Computed values

- orthorhombic magnesium tin nitride (Pna2₁): HSE06 V/N 13.8 Å³ per atom
- Co2Ir (Cmcm): Meep, on r2SCAN wire-grid PER at 365 nm 32.8 dB, wire-grid transmittance T at λ = 365 nm 70 %
- cubic TiNi₄GeO₈(310) surface (F4̄3m): r2SCAN+U surface energy per unit area 1.80 J m⁻²
- trigonal InSiSe₃ (P3̄1m): r2SCAN+rVV10 V/N 25.0 Å³ per atom